Calculated properties

Neutral Mn_{Co} (next to 6 Fe and 2 Mn) in MnFe5Co6 (Immm) (vs. pure elements, 24 atoms/cell) was studied in HSE (remark: doubtful: it includes the strain energy of another functional's geometry), where its defect formation energy equals 2.05 eV.
Ba substituting for Rb in RbBeCl3 (C2/m) (1 in 6) was studied in r²SCAN, where its substitution energy equals 1.36 eV.
YUO4 (I41/amd) was studied in TM (remark: doubtful), where its density of states within about 0.4 eV of the Fermi level equals 0.584 states/eV per atom and its spin polarisation near the Fermi level equals 86.96 %.
U2SbN2 (I4/mmm) was studied in HSE, where its calculated band gap equals 0.00 eV.
Pd2Ni(100) (I4/mmm) (t_film = 4.1 Å) was studied in HSE, where its density of states within about 0.2 eV of the Fermi level equals 0.347 states/eV per atom, its spin polarisation near the Fermi level equals -24.42 % and its largest spin moment on one atom equals 1.528 μB.
Within r2SCAN+D3(BJ), P substituting for S in Cs4SSe (R-3m) (1 in 4) is found to have a net spin moment of the cell of 1 μB and a largest spin moment on one atom of 0.762 μB.
Sc2SeS(11-20) (R3m) (t_film = 9.1 Å) was studied in r²SCAN, where its work function equals 3.22 eV.
Within r²SCAN, chalcopyrite GaAlAs2(110) (t_film = 10.0 Å) is found to have an ionization energy of 5.40 eV.
Within r2SCAN-L, Co_{In} in spinel cadmium indate (with 12.5% cobalt) (remark: doubtful) is found to have a calculated widest gap near the Fermi level of 0.730 eV.
Pb4SeTe3 (Cmmm) was studied in r²SCAN, where its lattice constant a equals 9.119 Å, its lattice constant b equals 12.90 Å, its lattice constant c equals 4.561 Å, its density equals 7.991 g/cm³, its mean distance to the nearest neighbour equals 3.188 Å and its mean distance from Te to its 6 nearest neighbours equals 3.249 Å.
VRu3 (Pm-3m) was studied in HSE, where its density of states within about 0.2 eV of the Fermi level equals 0.887 states/eV per atom and its mean Fermi velocity equals 5.747 10⁵ m/s.
Within HSE, the (110) surface of CoCrO4 (cobalt chromate) (Cmcm) (t_film = 8.9 Å) is found to have a largest spin moment on one atom of 2.717 μB.
Within MS1, P_{Se} (site 1 of 3) in a sheet of Hf2PtS3Se3 (1-in-9 replacement) (remark: doubtful) is found to have a work function of 5.90 eV.
Within LDA, MgZr6Bi2(10-10) (P-62m) (t_film = 6.7 Å) is found to have a work function of 3.30 eV.
FrInO2(110) (I-42d) (t_film = 15.7 Å) was studied in HISS, where its calculated smallest direct gap equals 3.512 eV.
A neutral H interstitial in VIr6Rh (P4/mmm) (32-atom cell) was studied in HSE, where its density of states within about 0.4 eV of the Fermi level equals 0.659 states/eV per atom.
Within GGA-PBEsol, neutral Va_{Bi} in LaNiBi (F-43m) (24-atom supercell) (remark: doubtful: the moment doesn't fit the electron count, so bands are partly filled on this k-mesh) is found to have a net spin moment of the cell of 0.556 μB and a largest spin moment on one atom of 0.017 μB.
CsCu2Cl2I (P21/m) was studied in r²SCAN, where its lattice constant a equals 7.645 Å, its lattice constant b equals 5.545 Å and its lattice constant c equals 8.798 Å.
Within GGA-PBEsol, the (010) surface of FeSeS (P21/c) (8.3 Å film) is found to have a work function of 5.01 eV.
Within r²SCAN, Na2PbMnCl6 (R3) is found to have a lattice constant a of 6.916 Å and a lattice constant c of 18.65 Å.
The (100) surface of KCaClBr2 (Cmcm) (8.4 Å film) was studied in SevenNet-0 (machine-learned potential), where its surface energy equals 0.29 J/m2.
Within GGA-PBEsol, LaInAl(11-20) (P-6m2) (t_film = 7.1 Å) is found to have a surface energy of 1.13 J/m2.
Within LDA, neutral B_{i} in V15Al (Pm-3m) (vanadium-rich, 32 atoms/cell) (remark: doubtful: it includes the strain energy of another functional's geometry) is found to have a defect formation energy of -0.03 eV.
TiPd4Al3 (R-3m) was studied in r²SCAN, where its lattice constant a equals 4.362 Å and its lattice constant c equals 21.27 Å.